DFT results

Calculations on Sr4CaAg (No. 15) with r2SCAN yield a mean Bader atomic volume of strontium of 36.4 Å³, a mean Bader atomic volume of calcium of 80.1 Å³ and a mean Bader atomic volume of silver of 51.1 Å³. Calculations on Sc2ZnSi2 (P4/mbm) with r2SCAN yield a mean Bader atomic volume of scandium of 11.5 Å³, a mean Bader atomic volume of zinc of 18.8 Å³ and a mean Bader atomic volume of silicon of 22.1 Å³. Calculations on Sc2Ir5GaB2 (No. 127) with r2SCAN yield a mean Bader atomic volume of scandium of 9.3 Å³, a mean Bader atomic volume of iridium of 18.2 Å³, a mean Bader atomic volume of gallium of 10.6 Å³ and a mean Bader atomic volume of boron of 6.5 Å³. With r2SCAN, we obtain for CaRh4Si2 (No. 136) a mean Bader atomic volume of calcium of 12.4 Å³, a mean Bader atomic volume of rhodium of 17.5 Å³ and a mean Bader atomic volume of silicon of 12.9 Å³. With r2SCAN, we obtain for TaAu2Zn (No. 123) a mean Bader atomic volume of tantalum of 14.5 Å³, a mean Bader atomic volume of gold of 19.8 Å³ and a mean Bader atomic volume of zinc of 11.8 Å³. With r2SCAN, we obtain for ZrAg2Zn9 (No. 166) a mean Bader atomic volume of zirconium of 16.6 Å³, a mean Bader atomic volume of silver of 19.0 Å³ and a mean Bader atomic volume of zinc of 14.2 Å³. Calculations on eta-W3Fe3C with r2SCAN yield a mean Bader atomic volume of tungsten of 14.7 Å³, a mean Bader atomic volume of iron of 11.2 Å³ and a mean Bader atomic volume of carbon of 9.3 Å³. Calculations on aluminum sulfide (No. 9) with r2SCAN yield a mean Bader atomic volume of aluminum of 5.3 Å³ and a mean Bader atomic volume of sulfur of 32.8 Å³. Calculations on CuInZrTe2Se (No. 63) with r2SCAN+rVV10 yield a mean Bader atomic volume of copper of 14.3 Å³, a mean Bader atomic volume of indium of 25.4 Å³, a mean Bader atomic volume of zirconium of 14.6 Å³, a mean Bader atomic volume of tellurium of 35.2 Å³ and a mean Bader atomic volume of selenium of 26.6 Å³. With r2SCAN, we obtain for Ba3Pt8Cu (No. 160) a mean Bader atomic volume of barium of 21.3 Å³, a mean Bader atomic volume of platinum of 20.5 Å³ and a mean Bader atomic volume of copper of 15.4 Å³. Calculations on C15H17ClN2O (No. 2) with r2SCAN+rVV10 yield a mean Bader atomic volume of carbon of 9.9 Å³, a mean Bader atomic volume of hydrogen of 5.4 Å³, a mean Bader atomic volume of oxygen of 19.2 Å³, a mean Bader atomic volume of nitrogen of 13.2 Å³ and a mean Bader atomic volume of chlorine of 34.3 Å³. Calculations on AgGa3Al3 (No. 2) with r2SCAN yield a mean Bader atomic volume of silver of 20.3 Å³, a mean Bader atomic volume of gallium of 18.3 Å³ and a mean Bader atomic volume of aluminum of 14.0 Å³. Calculations on LaBi2O4Br (No. 123) with r2SCAN yield a mean Bader atomic volume of lanthanum of 17.6 Å³, a mean Bader atomic volume of bismuth of 20.7 Å³, a mean Bader atomic volume of oxygen of 13.9 Å³ and a mean Bader atomic volume of bromine of 34.0 Å³. Calculations on Sr2Cu4AuAs3 (No. 115) with r2SCAN yield a mean Bader atomic volume of strontium of 17.9 Å³, a mean Bader atomic volume of copper of 14.5 Å³, a mean Bader atomic volume of gold of 23.2 Å³ and a mean Bader atomic volume of arsenic of 23.7 Å³. Calculations on cubic antiperovskite Mn3AgN with r2SCAN yield a mean Bader atomic volume of manganese of 11.3 Å³, a mean Bader atomic volume of silver of 20.9 Å³ and a mean Bader atomic volume of nitrogen of 10.2 Å³. With r2SCAN+rVV10, we obtain for La2AgBi (P4/mmm) a mean Bader atomic volume of lanthanum of 25.6 Å³, a mean Bader atomic volume of silver of 30.1 Å³ and a mean Bader atomic volume of bismuth of 38.0 Å³. With r2SCAN, we obtain for Ca2Pd7Si4 (No. 31) a mean Bader atomic volume of calcium of 13.2 Å³, a mean Bader atomic volume of palladium of 19.1 Å³ and a mean Bader atomic volume of silicon of 14.4 Å³. With r2SCAN+rVV10, we obtain for K2UTiSe4 (No. 10) a mean Bader atomic volume of potassium of 21.0 Å³, a mean Bader atomic volume of uranium of 21.2 Å³, a mean Bader atomic volume of titanium of 12.3 Å³ and a mean Bader atomic volume of selenium of 35.1 Å³. Calculations on CrMnNi14 (No. 123) with r2SCAN yield a mean Bader atomic volume of chromium of 9.8 Å³, a mean Bader atomic volume of manganese of 9.9 Å³ and a mean Bader atomic volume of nickel of 11.0 Å³. Calculations on Mg2Ga6Ge (No. 71) with r2SCAN yield a mean Bader atomic volume of magnesium of 6.9 Å³, a mean Bader atomic volume of gallium of 21.1 Å³ and a mean Bader atomic volume of germanium of 24.8 Å³. With r2SCAN+rVV10, we obtain for CsEuBi (No. 129) a mean Bader atomic volume of cesium of 46.1 Å³, a mean Bader atomic volume of europium of 26.7 Å³ and a mean Bader atomic volume of bismuth of 66.9 Å³. Calculations on C16H16Cl4N2O6U (No. 2) with r2SCAN+rVV10 yield a mean Bader atomic volume of nitrogen of 14.0 Å³, a mean Bader atomic volume of hydrogen of 4.7 Å³, a mean Bader atomic volume of uranium of 16.1 Å³, a mean Bader atomic volume of carbon of 10.2 Å³, a mean Bader atomic volume of oxygen of 16.4 Å³ and a mean Bader atomic volume of chlorine of 33.4 Å³. With r2SCAN, we obtain for Mn2PtGe (P4/mmm) a mean Bader atomic volume of manganese of 11.0 Å³, a mean Bader atomic volume of platinum of 20.7 Å³ and a mean Bader atomic volume of germanium of 16.3 Å³. Calculations on LiPt2Al (No. 139) with r2SCAN yield a mean Bader atomic volume of lithium of 2.8 Å³, a mean Bader atomic volume of platinum of 22.9 Å³ and a mean Bader atomic volume of aluminum of 4.8 Å³. With r2SCAN, we obtain for Y3Pt2Ga4 (No. 12) a mean Bader atomic volume of yttrium of 15.2 Å³, a mean Bader atomic volume of platinum of 27.8 Å³ and a mean Bader atomic volume of gallium of 19.8 Å³. With r2SCAN, we obtain for Cu3Au13 (No. 38) a mean Bader atomic volume of copper of 11.6 Å³ and a mean Bader atomic volume of gold of 17.7 Å³. With r2SCAN+U, we obtain for Na3Ca2WO6 (C2/m) a mean Bader atomic volume of sodium of 8.3 Å³, a mean Bader atomic volume of calcium of 11.4 Å³, a mean Bader atomic volume of tungsten of 10.0 Å³ and a mean Bader atomic volume of oxygen of 15.8 Å³. With r2SCAN+rVV10, we obtain for TlAgI3 (No. 11) a mean Bader atomic volume of thallium of 33.1 Å³, a mean Bader atomic volume of silver of 20.7 Å³ and a mean Bader atomic volume of iodine of 41.3 Å³. With r2SCAN, we obtain for HgB4O6F2 (P-1) a mean Bader atomic volume of mercury of 19.9 Å³, a mean Bader atomic volume of boron of 1.3 Å³, a mean Bader atomic volume of oxygen of 14.9 Å³ and a mean Bader atomic volume of fluorine of 14.8 Å³. With r2SCAN, we obtain for CsNa3U4Mo2O20 (No. 2) a mean Bader atomic volume of cesium of 38.2 Å³, a mean Bader atomic volume of sodium of 9.2 Å³, a mean Bader atomic volume of uranium of 14.3 Å³, a mean Bader atomic volume of molybdenum of 10.5 Å³ and a mean Bader atomic volume of oxygen of 16.8 Å³. With r2SCAN, we obtain for PdGaO2 (R-3m) a mean Bader atomic volume of palladium of 17.0 Å³, a mean Bader atomic volume of gallium of 6.8 Å³ and a mean Bader atomic volume of oxygen of 10.7 Å³. With r2SCAN+rVV10, we obtain for CaIn2P2 (No. 166) a mean Bader atomic volume of calcium of 13.7 Å³, a mean Bader atomic volume of indium of 24.5 Å³ and a mean Bader atomic volume of phosphorus of 30.0 Å³.